DFT results

orthorhombic TiTaFeCoAs2 (#31) by r2SCAN, under hydrostatic pressure -> bulk modulus under hydrostatic pressure 193 GPa
rhombohedral Mo2O3 (#167) by r2SCAN+U, under hydrostatic pressure -> bulk modulus under hydrostatic pressure 195 GPa